## α-cristobalite SiO2(101) slab bearing 4.9 single silanols (≡Si-OH) per square nanometer of surface, band of the bend of OH bonded to Si (2 modes per cell) at the reacting site after the step O-H* + Si(nPr)Cl3 → O-SiCl3* + C3H8, cell area 1.6 nm²
DFT (PBEsol) results
remark: not checked against measurements; the product may have lower forms; less sure, as it couples to atoms that were held
infrared intensity (per cell, field normal to the surface): 74 km/mol

## Si(001)-2×1 with adsorbed H on all spectator sites, band of the antisymmetric deformation of SiH3 bonded to Ge (2 modes per cell) at the reacting site after the step SiH3CH3(g) → SiH3* + CH3* (at the two atoms of one dimer (bare Ge and bare Ge)), cell area 2.4 nm²
DFT (PBEsol) results
remark: not checked against measurements; the product may have lower forms; rough, from few k-points
infrared intensity (per cell, summed over both in-plane directions): 130 km/mol

## hydroxylated α-Al2O3(0001), with 15.3 bridging OH per nm², band of the Al-O stretch of OH bonded to two Al and Hf (mixed with the skeletal bend at Al bonded to six O; motion of the slab's own bonds; one mode per cell) at the reacting site after the step O-H* + HfI4 → O-HfI3* + HI, 1.4 nm² cell
r2SCAN+rVV10 results
remark: not checked against measurements; the product may have lower forms; less sure, as it couples to atoms that were held
infrared intensity (per cell, field normal to the surface): 35 km/mol

## β-Si3N4(0001) surface terminated with 6.0 NH2 and 6.0 NH per nm², band of the rock of CH3 bonded to Si (2 modes per cell) at the reacting site after the step N-H* + SiMe2(NMe2)2 → N-SiMe(NMe2)2* + CH4, cell area 1.5 nm²
DFT (PBEsol) results
remark: not checked against measurements; the product may have lower forms; rough, from few k-points
infrared intensity (per cell, summed over both in-plane directions): 280 km/mol

## H-terminated Ge(110) (apart from the reaction site), band of the twist of SiH2 bonded to C and Ge (mixed with the rock of CH3 bonded to Si; one mode per cell) at the reacting site after the step SiH3CH3(g) → SiH2CH3* + H* (at two bonded surface atoms (bare Ge and bare Ge)), cell area 1.4 nm²
DFT (PBEsol) results
remark: not checked against measurements; the product may have lower forms
infrared intensity (per cell, field normal to the surface): 0.3 km/mol

## AlN(0001) with OH and H2O coadsorbed in a 3:1 ratio and occupying all top-layer Al sites, band of the scissor of OH2 bonded to Al (the higher in wavenumber of 2 such; one mode per cell), cell area 1.0 nm²
DFT (PBEsol) results
remark: not checked against measurements; the slab has an unscreened polarization field
infrared intensity (per cell, field normal to the surface): 11 km/mol

## hydroxylated m-HfO2(-111) (2.3 terminal OH and 2.3 μ-OH per nm²), band of the torsion of OH bonded to Hf (mixed with the Hf-O stretch of OH bonded to Hf; one mode per cell) at the reacting site before the step OH* + CF3COOH → O2CCF3* + H2O, cell area 1.3 nm²
r2SCAN+rVV10 results
remark: not checked against measurements
infrared intensity (per cell, field normal to the surface): 61 km/mol